{"compound": "ScCoPdZn", "space_group": "F4̄3m", "system": "Sc_Zn× center, vs. pure elements, 32 atoms/cell", "method": "PBEsol", "formation energy [eV]": -0.08}
{"compound": "HfTaSe", "space_group": "P4/nmm", "system": "Seᵢ× center, vs. pure elements, 24 atoms/cell", "method": "r²SCAN", "remark": "doubtful: it includes the strain energy of another functional's geometry", "formation energy [eV]": 2.62}
{"compound": "Ti4GeSb7", "space_group": "Pm", "system": "neutral Sb vacancy (site 3 of 7), 24-atom cell, from the pure elements", "method": "MS-PBEl", "remark": "doubtful: it includes the strain energy of another functional's geometry", "formation energy [eV]": 2.21}
{"compound": "ferroelectric α-potassium tetrabromozincate", "system": "V_Br× center (site 4 of 4), vs. pure elements, 28 atoms/cell", "method": "WC", "remark": "doubtful: it includes the strain energy of another functional's geometry", "formation energy [eV]": 3.76}
{"compound": "Pd₃Bi₂S₂", "space_group": "I2₁3", "system": "Pd_Bi× center, vs. pure elements, 28 atoms/cell", "method": "r²SCAN", "formation energy [eV]": 1.12}
{"compound": "Y2CoNiB2N2", "space_group": "P-4m2", "system": "neutral Co-on-N antisite, 32-atom cell, from the pure elements", "method": "r²SCAN+rVV10", "formation energy [eV]": 5.97}
{"compound": "Nb₁₄WRh", "space_group": "Cmmm", "system": "Cᵢ× center, vs. pure elements, 32 atoms/cell", "method": "PBEsol", "formation energy [eV]": -0.40}
{"compound": "RaPtBiO6", "space_group": "P312", "system": "neutral Pt interstitial, 27-atom cell, from the pure elements", "method": "N12", "remark": "doubtful: it includes the strain energy of another functional's geometry", "formation energy [eV]": 2.77}